Si(100)-(2×1) slab fully Cl-capped at the dimers, one Cl per dimer atom, etch step Cl2(g) → Cl (held as an anion, near the surface but with no covalent bond to it) + Cl (on the site's own Si and its neighbour Si), with the surface's Si-Si (the named bond) parted (the first reaction of Cl2 near the Si-Si dimer bond of (*Ge)(*Si)(*SiCl)SiCl; Ge in place of one of the site's Si neighbours), 1.18 nm² cell / transition-state theory on rev-vdW-DF2//r2SCAN+rVV10 (remark: r2SCAN+rVV10 missed its lab check on barriers; another bond may react more easily) / log10 of the pseudo-first-order rate constant in s⁻¹ per free site, from the gas at 1 Torr and 25 °C -4.8 / log10 of the pseudo-first-order rate constant in s⁻¹ per free site, from the gas at 1 Torr and 250 °C -1.7 / log10 of the pseudo-first-order rate constant in s⁻¹ per free site, from the gas at 1 Torr and 600 °C 0.1 / log10 of the unimolecular rate constant in s⁻¹ at 25 °C, adsorbed state to transition state 2.4 / log10 of the unimolecular rate constant in s⁻¹ at 250 °C, adsorbed state to transition state 6.3
α-cristobalite SiO2(101) with 4.9 single silanols per nm², reaction O-MoOCl3* + H2S → O-MoOCl2(SH)* + HCl (co-reactant's ligand exchange; following O-H* + MoOCl4 → O-MoOCl3* + HCl; the grafted Mo is bonded to one O of the surface), 1.63 nm² cell / transition-state theory on rev-vdW-DF2//r2SCAN+rVV10 (remark: r2SCAN+rVV10 missed its lab check on barriers; the products lie above the transition state) / lg(r/s⁻¹) per free surface site, gas → TS, 1 Torr, 100 °C 1.0 / lg(r/s⁻¹) per free surface site, gas → TS, 1 Torr, 200 °C 1.1 / lg(r/s⁻¹) per free surface site, gas → TS, 1 Torr, 300 °C 1.2 / lg(r/s⁻¹) per free surface site, gas → TS, 1 Torr, 400 °C 1.3 / log10 of the rate coefficient in s⁻¹ for crossing the barrier out of the adsorbed state at 100 °C 6.5 / log10 of the rate coefficient in s⁻¹ for crossing the barrier out of the adsorbed state at 200 °C 7.7